{"compound": "YInSc4AlN7", "space_group": "Imm2", "method": "PET-OMat-S (machine-learned potential)", "remark": "doubtful: the cell and its end members may not have kept one structure", "mixing energy relative to Y2Sc4AlN7 and In2Sc4AlN7 in the Imm2 structure [meV atom⁻¹]": 7.327}